{"formula": "TiMnCoSn", "sg": "F-43m", "case": "neutral Mn-on-Co antisite, 32-atom cell", "xc": "mBEEF", "remark": "doubtful: the moment doesn't fit the electron count, so bands are partly filled on this k-mesh", "net magnetic moment of the simulation cell (spin only) [Bohr magnetons]": 25.33, "maximum spin magnetic moment on a single atom [Bohr magnetons]": 3.336}
{"formula": "orthorhombic Ac2FeN3", "sg": "Immm", "case": "O dopant on a N site (next to 2 Fe), site fraction 1/18", "xc": "HSE06 hybrid DFT", "remark": "doubtful", "net magnetic moment of the simulation cell (spin only) [Bohr magnetons]": 0.250, "maximum spin magnetic moment on a single atom [Bohr magnetons]": 2.843}
{"formula": "Mn2CoAl", "sg": "F-43m", "case": "Nb substituting for Co, 1 in 8", "xc": "r2SCAN meta-GGA", "remark": "doubtful", "net magnetic moment of the simulation cell (spin only) [Bohr magnetons]": 60, "maximum spin magnetic moment on a single atom [Bohr magnetons]": 3.630}
{"formula": "As2Se3", "sg": "C2/m", "case": "Pd substituting for As (6-fold site), 1 in 12", "xc": "r2SCAN meta-GGA", "net magnetic moment of the simulation cell (spin only) [Bohr magnetons]": 1, "maximum spin magnetic moment on a single atom [Bohr magnetons]": 0.351}